Computed values

| formula | case | theory | remark | result |
|---|---|---|---|---|
| OH-terminated amorphous SiO2 (4.1 OH nm⁻²) | HfCl4 adsorbed on a full inhibitor layer of butanoic acid (bound by nPrCOOH + OH* → C4H7O2* + H2O; 3.4 per nm²), 1.45 nm² surface unit cell, gas-phase pressure of 10 Pa | transition-state theory on r²SCAN+rVV10 | not checked against measurements; one patch of a glass that a learned potential made; the slab has a lower form; with estimated vibrations | lg θ_eq for molecular adsorption at 250 °C, with no reactions considered 0.0 |
| bare Mo(110) | dicarbonyl(methylcyclopentadienyl)(nitrosyl)molybdenum adsorbed on a full inhibitor layer of butanethiol (bound by BuSH → C4H9S* + ½ H2; 5.9 per nm²), less one molecule per cell,, 1.54 nm² cell, gas at 10 Pa | transition-state theory on rev-vdW-DF2//r²SCAN+rVV10 | not checked against measurements; it binds more strongly between the inhibitors; with estimated vibrations | lg θ_eq for molecular adsorption at 250 °C, with no reactions considered -11.4 |
| Cu (111), bare | tetrakis(dimethylamido)hafnium adsorbed on a full inhibitor layer of hexanethiol (bound by HexSH → C6H13S* + ½ H2; 6.1 per nm²), 1.48 nm² surface unit cell, gas-phase pressure of 10 Pa | transition-state theory on r²SCAN+rVV10 | not checked against measurements; with estimated vibrations | lg θ_eq for molecular adsorption at 250 °C, with no reactions considered -11.5 |
| amorphous Al2O3 with 7.2 OH per nm² | N,N-dimethylaniline adsorbed, 1.11 nm² cell, gas at 10 Pa | transition-state theory on optB88-vdW//r²SCAN+rVV10 | not checked against measurements; one patch of a glass that a learned potential made; the slab has a lower form | lg θ_eq for molecular adsorption at 250 °C, with no reactions considered -1.6 |
| Pt (111), bare | H2O adsorbed on a full inhibitor layer of (dimethylamino)trimethylsilane (bound by SiMe3(NMe2) → SiC5H14N* + ½ H2; 1.8 per nm²), 1.67 nm² surface unit cell, gas-phase pressure of 10 Pa | transition-state theory on optB88-vdW//r²SCAN+rVV10 | r2SCAN+rVV10 missed its lab check on layers' densities and losses | lg θ_eq for molecular adsorption at 250 °C, with no reactions considered -7.6 |
| bare Ru(0001) | bis(ethylcyclopentadienyl)ruthenium adsorbed on a full inhibitor layer of pentanenitrile (bound by BuCN → C5H8N* + ½ H2; 2.5 per nm²), less one molecule per cell,, 1.57 nm² cell, gas at 10 Pa | transition-state theory on rev-vdW-DF2//r²SCAN+rVV10 | not checked against measurements; with estimated vibrations | lg θ_eq for molecular adsorption at 250 °C, with no reactions considered -4.6 |
| Cu2O(100) with 5.6 bridging OH per 100 Å² (model for the native oxide on copper) | pentakis(dimethylamido)tantalum adsorbed, 1.43 nm² surface unit cell, gas-phase pressure of 10 Pa | transition-state theory on r²SCAN+rVV10 | not checked against measurements | lg θ_eq for molecular adsorption at 250 °C, with no reactions considered -3.7 |
| pristine (100) surface of TiN | bis(ethylcyclopentadienyl)ruthenium adsorbed on a full inhibitor layer of CF3COOH (bound by CF3COOH → C2O2F3* + ½ H2; 5.6 per nm²), 1.78 nm² surface unit cell, gas-phase pressure of 10 Pa | transition-state theory on rev-vdW-DF2//r²SCAN+rVV10 | not checked against measurements; with estimated vibrations | lg θ_eq for molecular adsorption at 250 °C, with no reactions considered -8.5 |
| a-Si3N4 with 4.3 NH2/nm² and 4.3 NH/nm² | RuO4 adsorbed on a full inhibitor layer of acetylacetone (enol) (bound by Hacac + NH2* → C5H7O2* + NH3; 3.4 per nm²), less one molecule per cell,, 1.16 nm² surface unit cell, gas-phase pressure of 10 Pa | transition-state theory on HSE06-D3(BJ)//r²SCAN+rVV10 | not checked against measurements; one patch of a glass that a learned potential made; the slab has a lower form; with estimated vibrations | lg θ_eq for molecular adsorption at 250 °C, with no reactions considered -7.5 |
| OH-terminated amorphous HfO2 (6.7 OH nm⁻²) | dichlorobis(cyclopentadienyl)hafnium adsorbed, 1.19 nm² surface unit cell, gas-phase pressure of 10 Pa | transition-state theory on rev-vdW-DF2//r²SCAN+rVV10 | not checked against measurements; one patch of a glass that a learned potential made | lg θ_eq for molecular adsorption at 250 °C, with no reactions considered -3.3 |
| W (110), bare | MoOCl4 adsorbed on a full inhibitor layer of butylphosphonic acid (bound by BuPO3H2 → PC4H10O3* + ½ H2; 5.4 per nm²), less one molecule per cell,, 1.48 nm² surface unit cell, gas-phase pressure of 10 Pa | transition-state theory on rev-vdW-DF2//r²SCAN+rVV10 | not checked against measurements; each molecule is taken to wait as the bound ion; the adsorbed precursor is ionized, so this holds only at about one per cell; the reference layer relaxed to a lower form; with estimated vibrations | lg θ_eq for molecular adsorption at 400 °C, with no reactions considered 0.0 |
| hydroxylated monoclinic ZrO2(-111), with 4.5 bridging OH per nm² | bis(ethylcyclopentadienyl)ruthenium adsorbed on a full inhibitor layer of bis(dimethylamino)dimethylsilane (bound by SiMe2(NMe2)2 + H* → SiC4H12N* + C2H7N; 2.3 per nm²), 1.33 nm² cell, gas at 10 Pa | transition-state theory on rev-vdW-DF2//r²SCAN+rVV10 | not checked against measurements; the reference layer relaxed to a lower form; with estimated vibrations | lg θ_eq for molecular adsorption at 250 °C, with no reactions considered -10.1 |